Calculations on a Ta atom (bonded to 5 C at 2.15 to 2.29 Å; 2.4 Å from the defect's centre; 4.4 Å into the electrode from the electrode's outer plane) at a C vacancy (4.4 Å into the electrode from the electrode's outer plane) in a stack of metal-insulator-metal stack (monoclinic HfO2(001), TaC(001) electrodes) with PBEsol ΔSCF on r2SCAN geometries (remark: atoms' shifts narrowly missed their lab check; one small model of the interface; the stack has a lower, rebuilt form) yield a core-level Ta 4f binding-energy shift (relative to the same atom without the defect) of -0.20 eV, an initial-state part of the Ta 4f shift (relative to the same atom without the defect) of -0.20 eV and a final-state (screening) part of the Ta 4f shift (relative to the same atom without the defect) of 0.00 eV.